{"compound": "Sr2ThSi4O12", "space_group": "P4/nbm", "method": "PBEsol", "density [g/cm3]": 4.55}
{"compound": "Ba2ZnTeF4", "space_group": "Pmn21", "method": "r²SCAN", "density [g/cm3]": 5.08, "energy of cohesion [eV/atom]": 4.65}
{"compound": "CdZnPBr", "space_group": "Pna21", "method": "r2SCAN+rVV10", "density [g/cm3]": 4.60, "formation energy with respect to competing phases [meV atom⁻¹]": 45, "energy of cohesion [eV/atom]": 2.50}
{"compound": "Zr3Sn2N2", "space_group": "R-3m", "method": "r²SCAN", "density [g/cm3]": 7.61, "formation energy with respect to competing phases [meV atom⁻¹]": 120, "energy of cohesion [eV/atom]": 5.92, "total density of states (TDOS) at E_F [per eV per atom]": 0.21}
{"compound": "LuHgHf2N2", "space_group": "P63/mmc", "method": "r²SCAN", "density [g/cm3]": 13.67, "formation energy with respect to competing phases [meV atom⁻¹]": 63, "energy of cohesion [eV/atom]": 5.90, "total density of states (TDOS) at E_F [per eV per atom]": 0.31}
{"compound": "CsSiAsTe", "space_group": "P-43m", "method": "r²SCAN", "density [g/cm3]": 2.93, "formation energy with respect to competing phases [meV atom⁻¹]": 111, "energy of cohesion [eV/atom]": 3.16}
{"compound": "Li3Cu2Al5S10", "space_group": "Pna21", "method": "r²SCAN", "density [g/cm3]": 2.61, "formation energy with respect to competing phases [meV atom⁻¹]": 5, "energy of cohesion [eV/atom]": 4.27}
{"compound": "cadmium fluoride", "space_group": "P42/mnm", "experiment": "CdF2 (Fm-3m): density 6.33 g/cm³ (298 K), cohesive energy 3.32 eV per atom (heats of formation)", "method": "r2SCAN+rVV10", "density [g/cm3]": 5.53, "formation energy with respect to competing phases [meV atom⁻¹]": 68, "energy of cohesion [eV/atom]": 3.50}
{"compound": "orthorhombic strontium stannate", "space_group": "Pnma", "experiment": "density 6.56 g/cm³ (orthorhombic, powder, X-ray density)", "method": "r2SCAN+rVV10", "density [g/cm3]": 6.42, "formation energy with respect to competing phases [meV atom⁻¹]": -51, "energy of cohesion [eV/atom]": 5.32}
{"compound": "Sc2Nb3Al2Si2", "space_group": "Pnma", "method": "r²SCAN", "density [g/cm3]": 4.99, "formation energy with respect to competing phases [meV atom⁻¹]": 65, "energy of cohesion [eV/atom]": 5.46, "total density of states (TDOS) at E_F [per eV per atom]": 0.63}
{"compound": "NiCu2Sn3", "space_group": "P63/mcm", "method": "r²SCAN", "density [g/cm3]": 8.32, "formation energy with respect to competing phases [meV atom⁻¹]": 9, "energy of cohesion [eV/atom]": 3.75, "total density of states (TDOS) at E_F [per eV per atom]": 0.34}
{"compound": "monoclinic cadmium hydroxide", "experiment": "density 4.908 g/cm³ (γ, monoclinic Im, powder, X-ray density)", "method": "r²SCAN", "density [g/cm3]": 4.87, "formation energy with respect to competing phases [meV atom⁻¹]": -27, "energy of cohesion [eV/atom]": 3.44}